2H-MoS$_2$, Nb$_\text{Mo}$–V$_\text{S}$ pair, 2H polytype, experimental lattice constants, charge state -1; DFT (r2SCAN) (remark: the vacancy's electrons may be shared out unevenly); Bader charge of Mo (mean over 2 atoms 2.5 Å from the defect's centre) 1.02 e; Bader charge of S (mean over 2 atoms 2.5 Å from the defect's centre) -0.72 e; Bader charge of S (one atom 2.6 Å from the defect's centre) -0.74 e; Bader charge of S (mean over 2 atoms 3.3 Å from the defect's centre) -0.67 e; Bader charge of Mo (mean over 2 atoms 3.4 Å from the defect's centre) 1.21 e; Bader charge of S (mean over 2 atoms 3.4 Å from the defect's centre) -0.69 e
clean Mo(110), surface Mo atom (bonded to 10 Mo, and to Mg of the adsorbate; 0.1 Å below the adsorbate-free surface's top heavy atom) beside intact adsorbed MgCp2, adsorption density 0.89 nm⁻²; r2SCAN on r2SCAN+rVV10 geometries (remark: partly dissociated, with a bond stretched by over 18%); Bader charge of Mo (ground state) -0.48 e; Bader charge of Mo (with the core hole, counting its charge) -0.91 e